Computed values

* amorphous phase of InGaZnO4 (270 K/ps quench), O atom (bonded to 3 In and 1 Ga; 3.12 Å from the defect) at interstitial H (charge -1; as a hydroxyl; nearest metals Zn at 2.6 Å, In at 2.7 Å, In at 2.7 Å, In at 2.7 Å and In at 2.9 Å): r²SCAN (remark: not checked against measurements; a learned potential made the glass; it may ionize in a larger cell; metals trap two of the electrons, and in HSE06 such forms are almost never as stable as charge +1; without the cell's charged background, about 0.2 eV higher per unit of positive charge; with the core hole its sign may differ) O 1s XPS binding energy shift (initial-state approximation) referenced to the mean of all O sites in the defect-free film -0.02 eV, initial-state O 1s core-level shift (CLS) from the same atom's binding energy in the pristine structure -0.04 eV